First-principles data

Cs8Sb2S (Immm), 121Sb Mössbauer spectrum by r²SCAN+rVV10 -> isomer shift against InSb (Sb) 0.89 mm/s, quadrupole coupling (Sb) 2.25 mm/s, field gradient Vzz (Sb) -5.13 ×10²¹ V/m², field gradient's asymmetry (Sb) 0.89